Calculated properties

Task: estimate the GGA-PBEsol result for neutral antisite La on the Ta sublattice (site 1 of 2) in Ta2LuLaO8 [C2] (24-atom cell, μi = μi(pure element)).
Answer: E_form 4.5 eV